gaseous PbOCl, name: chlorooxolead by r²SCAN-D4//ωB97X-D3(BJ) (remark: not checked against measurements) → IP_vert 10.06 eV, adiabatic ionization energy (rearranged cation) 8.51 eV, vertical electron affinity 2.57 eV, adiabatic electron affinity (EA_a) 2.98 eV, vertical photodetachment energy of the anion 3.36 eV
gaseous InCl2(Me-amd), name: dichloro(N,N'-dimethylacetamidinato)indium by ωB97M-V//ωB97X-D3(BJ) (remark: not checked against measurements) → IP_vert 8.49 eV, adiabatic IE 8.10 eV, adiabatic electron affinity (EA_a) 1.07 eV, vertical photodetachment energy of the anion 2.54 eV
gaseous SbFBr, name: bromofluoroantimony by B2GP-PLYP-D3(BJ)//ωB97X-D3(BJ) (remark: not checked against measurements) → IP_vert 8.35 eV, adiabatic IE 8.29 eV, vertical electron affinity 1.43 eV
gaseous SiMe2(iBu), name: isobutyldimethylsilicon by CCSD(T)//ωB97X-D3(BJ) (remark: not checked against measurements) → IP_vert 7.09 eV, adiabatic IE 6.01 eV, vertical electron affinity 0.38 eV, vertical photodetachment energy of the anion 1.53 eV
gaseous SiH3I, name: iodosilane by PBE0-D3(BJ)//ωB97X-D3(BJ) → IP_vert 9.69 eV, adiabatic IE 9.46 eV
gaseous CoClBr2, name: dibromochlorocobalt by PBE0-D3(BJ)//ωB97X-D3(BJ) (remark: not checked against measurements) → IP_vert 10.38 eV, adiabatic ionization energy (rearranged cation) 9.89 eV, adiabatic electron affinity (EA_a) 4.30 eV
gaseous ZnCl(OAc), name: (acetato)chlorozinc by B2GP-PLYP-D3(BJ)//ωB97X-D3(BJ) (remark: not checked against measurements) → IP_vert 10.80 eV, adiabatic ionization energy (rearranged cation) 10.34 eV, adiabatic electron affinity (EA_a) 0.82 eV, vertical photodetachment energy of the anion 2.11 eV
gaseous WH4, name: tungsten tetrahydride by r²SCAN-D4//ωB97X-D3(BJ) (remark: not checked against measurements) → IP_vert 9.02 eV, adiabatic IE 9.01 eV, vertical electron affinity 0.56 eV, adiabatic electron affinity (EA_a) 0.88 eV, vertical photodetachment energy of the anion 1.31 eV
gaseous MnCp(OH), name: (cyclopentadienyl)(hydroxo)manganese by PBE0-D3(BJ)//ωB97X-D3(BJ) (remark: not checked against measurements) → IP_vert 7.84 eV, adiabatic IE 7.63 eV, vertical electron affinity 0.07 eV, adiabatic electron affinity (EA_a) 0.27 eV, vertical photodetachment energy of the anion 0.53 eV
gaseous SnMe2Cl2, name: dichlorodimethyltin by r²SCAN-D4//ωB97X-D3(BJ) (remark: not checked against measurements) → IP_vert 9.84 eV, adiabatic IE 9.47 eV, adiabatic electron affinity (EA_a) 1.25 eV, vertical photodetachment energy of the anion 2.79 eV
gaseous CuF(vtms), name: fluoro(vinyltrimethylsilane)copper by ωB97M-V//ωB97X-D3(BJ) (remark: not checked against measurements; the double hybrid and the other functionals disagree) → IP_vert 9.21 eV, adiabatic ionization energy (rearranged cation) 8.69 eV
gaseous OsO, name: osmium monoxide by B2GP-PLYP-D3(BJ)//ωB97X-D3(BJ) (remark: a ground state's spin is unsure; lacks the spin-orbit correction) → IP_vert 9.15 eV
gaseous WHCl5, name: pentachlorohydridotungsten by PBE0-D3(BJ)//ωB97X-D3(BJ) (remark: not checked against measurements) → IP_vert 10.30 eV, adiabatic ionization energy (rearranged cation) 7.45 eV, vertical electron affinity 3.26 eV, adiabatic electron affinity (EA_a) 3.69 eV, vertical photodetachment energy of the anion 3.92 eV
gaseous PtO(OH)2, name: dihydroxooxoplatinum by ωB97M-V//ωB97X-D3(BJ) (remark: not checked against measurements) → IP_vert 9.64 eV, adiabatic IE 9.46 eV, vertical electron affinity 1.56 eV, adiabatic electron affinity (EA_a) 2.79 eV, vertical photodetachment energy of the anion 3.56 eV
gaseous TeH(OMe), name: hydrido(methoxo)tellurium by r²SCAN-D4//ωB97X-D3(BJ) (remark: not checked against measurements) → IP_vert 8.52 eV, adiabatic IE 8.17 eV, adiabatic electron affinity (EA_a) 0.95 eV, vertical photodetachment energy of the anion 1.71 eV
gaseous HfMeF2, name: difluoro(methyl)hafnium by B2GP-PLYP-D3(BJ)//ωB97X-D3(BJ) (remark: not checked against measurements) → IP_vert 7.72 eV, adiabatic IE 7.30 eV, vertical electron affinity 0.88 eV, adiabatic electron affinity (EA_a) 0.93 eV, vertical photodetachment energy of the anion 0.98 eV